Within PBEsol, trigonal Sn₂ZrBa₃O₉ (space group P3̄m1, #164) is found to have an electron band mass of 0.33 m0.

rhombohedral HfMg₂GeO₆ (space group R3, #146) was studied in PW91, where its electron band mass equals 0.45 m0.

tetragonal GeSi₅ (space group I4̄m2, #119) was studied in PET-MAD-S 1.6 (machine-learned potential), where its heat of formation equals 0.00 eV/atom.

tetragonal Rb₂ClBr (space group P4/mmm, #123) (+1.5% biaxial strain in the (001) plane) was studied in PBE, where its ε(0) equals 11.0.

Hg4S2SeTe (space group P3m1) (P3m1 order with 10% unlike pairs) was studied in r2SCAN, where its energy measured from that of the P3m1 ordering with an unlike-pair fraction of 20% equals 0.151 meV per atom.

Within PBE+D3(BJ), orthorhombic Sc₂CO₅ (space group Imm2, #44) is found to have an electron band mass of 1.80 m0.

anti-Ruddlesden-Popper Sr₄Sb₂O (space group I4/mmm, #139) was studied in MACE-MPA-0 (machine-learned potential) (remark: without LO-TO splitting), where its highest phonon wavenumber at q = 0 (without LO–TO splitting) equals 258 cm-1.

cubic SnAgPtMn (space group F4̄3m, #216) was studied in PBEsol, where its heat of formation equals -0.10 eV/atom.

Within PET-MAD-S 1.6 (machine-learned potential), AlRuN2 (space group R-3m) is found to have a modulus of rigidity (Hill average) of 62.93 GPa, a modulus of elasticity (Hill average) of 175.5 GPa, a single-crystal elastic constant C11 of 307.5 GPa, a single-crystal elastic constant C12 of 271.6 GPa, a single-crystal elastic constant C13 of 212.1 GPa and a single-crystal elastic constant C33 of 509.5 GPa.

LaCdCr3O7 (space group Cmm2) was studied in PBE+U, where its heat of formation equals -2.17 eV/atom.

Within LDA, monoclinic ZnNi₄Mn₂Ge (space group C2/m, #12) (+2.4% uniaxial strain along [001], other dimensions held) is found to have a magnetization M of 1.03 μB per atom.

Within HSE06, zincblende SiSn is found to have a calculated bandgap energy of 1.09 eV.